Calculated properties

| crystal | symmetry | case | functional | calculated gap between filled and empty levels [eV] |
|---|---|---|---|---|
| CuHg2InS4 (copper mercury indium sulfide) | Pmn21 | substitutional Ge impurity at the In site (Ge_In), 1 in 4 | DFT (PBEsol) | 0.000 |